First-principles data

PBE gives AlInO3 (No. 194) a theoretical VBM–CBM gap of 2.16 eV.

r2SCAN+U gives Cs2O6PaU (No. 225) a theoretical VBM–CBM gap of 2.42 eV.